First-principles data

- TaAu5 intermetallic (space group No. 12), (110) surface plane, film thickness 5.6 Å: hybrid DFT (HSE06) work function 4.79 eV
- Au4Cu2Zn3 intermetallic (space group No. 12), (001) surface plane, film thickness 5.9 Å: DFT (r2SCAN) work function 4.66 eV